r²SCAN predicts that PtIn₃Ga intermetallic (C2/m, #12) has an unscreened intraband plasma energy of 5.46 eV, a lowest principal unscreened plasma frequency of 4.85 eV, a ħω of the lowest plasmon of 12.20 eV, a plasmonic quality factor −ε1/ε2 at 633 nm of 0.61, a solar absorptance of an opaque sample of 26 % and a visible transmittance T_vis at a film thickness of 10 nm of 16 %.
r²SCAN predicts that Nb₅Ga₃B (niobium gallium boride) (P6₃/mcm, #193) has a NN Nb–B separation of 2.31 Å, a nearest-neighbour Nb–Nb distance of 2.66 Å and a NN Nb–Ga separation of 2.72 Å.
r²SCAN gives thulium orthovanadate (I4₁/amd, #141) (remark: 4f levels left out) a rate of change of the band gap with pressure of 7.1 meV/GPa, a calculated band-gap deformation potential dE_g/d ln V of -1.07 eV, a calculated dE_g^dir/d ln V of -1.07 eV and a modulus of hydrostatic compression of 151 GPa.
r2SCAN+rVV10 gives CsBrCl (I4/mmm) an electron effective mass of 2.10 m_0.
r²SCAN predicts that V₂MnPd₉ intermetallic (P4/mmm, #123) has a logarithmic derivative of the magnetic moment with respect to volume of 0.98 and a modulus of hydrostatic compression of 174 GPa.
r²SCAN gives TiW₃P₄ (titanium tungsten phosphide) (Pm, #6) a bulk modulus of 189 GPa.
r²SCAN predicts that NaLi4AuO4 (C2/m) has a m*h (9° off [101]) of 1.4 m_0, a b-axis hole mass mh,b of 2.8 m_0 and a m*h (9° off [10−1]) of 4.9 m_0.
r2SCAN+rVV10 gives K₃TlCl₆ (potassium thallium chloride) (P2₁/c, #14) an energy separation between the two highest valence bands of 0.00 eV.
r2SCAN+rVV10 gives K₇O₂I₃ (Cmmm, #65) an energy separation between the two highest valence bands of 0.02 eV.
r²SCAN predicts that Sr₂TiPd₄Sb₃ (strontium titanium palladium antimonide) (P-4m2, #115) has a density of electronic states at εF of 0.50 per eV per atom.
r2SCAN shifted to the HSE06 gap gives PdSrP₂O₇ (Imma, #74) an index of refraction along a at a wavelength of 589 nm of 1.74, an index of refraction along b at a wavelength of 589 nm of 1.80 and a refractive index along the c axis at 589 nm of 1.84.
r²SCAN predicts that LaBaSi₄N₇ (P6₃mc, #186) has a bulk modulus divided by modulus of rigidity of 1.97, a longitudinal sound velocity vL of 7.57 km/s, a speed of sound (transverse waves) of 4.16 km/s, an average acoustic velocity of 4.64 km/s, a T_Debye of 590 K and a theoretical minimum κL of 1.6 W/mK.
r2SCAN+rVV10 gives Rb₃TlTh₂S₆ (rubidium thallium thorium sulfide) (C2/m, #12) an occupation n_5f per Th atom of 0.6, a centre of gravity of the occupied Th 5f states with respect to the top of the valence band of -1.72 eV, an occupation n_3p per S atom of 4.8 and a centre of gravity of the occupied S 3p states with respect to the top of the valence band of -2.05 eV.
r²SCAN gives CeCoOs (Imma) an average partial charge on cerium by Bader partitioning of 1.24 e, an average partial charge on cobalt by Bader partitioning of -0.25 e and an average partial charge on osmium by Bader partitioning of -0.99 e.
r2SCAN shifted to the HSE06 gap predicts that CuTaS₃ (copper tantalum sulfide) (Pnma, #62) has a calculated absorption onset energy minus bandgap of 0.03 eV, a direct absorption onset at α = 10 μm⁻¹ of 1.47 eV, an α_dir(589 nm) of 14 per μm and a photovoltaic efficiency limit of a 0.5 μm film from direct optical transitions of 31.8 %.
r2SCAN+U gives LiMn₂Cl₆ (lithium manganese chloride) (P1, #1) an E_hull of 37 meV atom⁻¹ and a ρ of 2.76 g/cm^3.
r²SCAN predicts that Hf₅Mn₄Zn intermetallic (P4/mmm, #123) has a total spin magnetization with SOC of 5.49 μB per formula unit.
r2SCAN+U gives PbZnCo2F8 (P2/m) an n-type DOS effective mass of 38 m_0, an effective density of states for electrons at T = 300 K of 5.8e+21 per cm³, a splitting between the lowest CB and the next like-spin CB of 0.03 eV, an effective mass of holes of 3.1 m_0, a DOS effective mass m*_DOS (holes) of 3.0 m_0 and an effective density of states in the valence band at 300 K of 1.3e+20 per cm³.
r²SCAN gives MgRh₂Zn₂ intermetallic (P4/mbm, #127) a free-carrier plasma frequency of 3.04 eV, an rms Fermi velocity ⟨v_F²⟩^(1/2) of 4.18 ×10⁵ m/s, an interconnect figure of merit ρλ of 24.0 ×10⁻¹⁶ Ω m², a lowest plasma frequency ωp of 2.67 eV, a maximum Drude plasma frequency of 3.21 eV and a ρλ product along the best axis of 22.7 ×10⁻¹⁶ Ω m².
r²SCAN predicts that the 99Ru Mössbauer spectrum of SrRuPF (P4/nmm) has an isomeric shift of ruthenium referred to Ru metal of -0.37 mm/s, an eQV_zz(Ru) of 0.40 mm/s, a zz component of the Ru electric-field-gradient tensor in its principal axis system of 5.17 ×10²¹ V/m² and a (Vxx − Vyy)/Vzz at the Ru site of 0.00.
r²SCAN gives Ba2AlOsO6 (Fm-3m) a magnetic moment of 0.00 Bohr magnetons per atom.
r²SCAN predicts that CaMn6GaGe5 (P-6m2) has a magnetic moment of 0.00 Bohr magnetons per atom.
r2SCAN+U gives Mn₂GaO₄ (manganese gallium oxide) (P4₁22, #91) an n-type DOS effective mass of 4.1 m_0, an effective density of states for electrons at T = 300 K of 2.1e+20 per cm³, a splitting between the lowest CB and the next like-spin CB of 0.00 eV, an effective mass of holes of 17 m_0, a DOS effective mass m*_DOS (holes) of 20 m_0 and an effective density of states in the valence band at 300 K of 2.2e+21 per cm³.
r2SCAN+U predicts that Ni₂MnPtO₈ (nickel manganese platinum oxide) (P2/m, #10) has a bulk modulus of 144 GPa.
r²SCAN gives sodium monophosphide (P2₁2₁2₁, #19) a hole mass along the a-axis of 0.60 m_0, a hole effective mass along c of 0.83 m_0 and a b-axis hole mass mh,b of 1.7 m_0.
r²SCAN gives DyPdAs (dysprosium palladium arsenide) (Pnma, #62) an average Bader volume per Dy atom of 16.0 Å³, an average Bader volume per Pd atom of 19.4 Å³ and an average Bader volume per As atom of 21.9 Å³.
r²SCAN predicts that Y₈NiAl₃ intermetallic (P6₃mc, #186) has an occupation n_4d per Y atom of 2.1, an EF-referenced center of mass of the occupied Y 4d partial DOS of -1.62 eV, an occupation n_3d per Ni atom of 8.8, an EF-referenced center of mass of the occupied Ni 3d partial DOS of -2.20 eV, an occupation n_3p per Al atom of 2.5 and an EF-referenced center of mass of the occupied Al 3p partial DOS of -1.78 eV.
r2SCAN+rVV10 gives YLaAsS (R3m, #160) a bulk modulus of 84 GPa.
r²SCAN predicts that HgPdF₅ (mercury palladium fluoride) (C2/c, #15) has a magnetic moment of 0.00 Bohr magnetons per atom.
r2SCAN+rVV10 predicts that As₂SeS₂ (P2₁/c, #14) has an average partial charge on arsenic by Bader partitioning of 0.75 e, an average partial charge on selenium by Bader partitioning of -0.37 e and an average partial charge on sulfur by Bader partitioning of -0.56 e.
r²SCAN predicts that V₆CrRu intermetallic (Pm-3, #200) has a nearest-neighbour V–V distance of 2.35 Å, a NN V–Cr separation of 2.64 Å and a NN V–Ru separation of 2.65 Å.
r2SCAN+U+rVV10 predicts that FeBr₂Cl (Imm2, #44) has a Curie-Weiss temperature θCW of -52 K.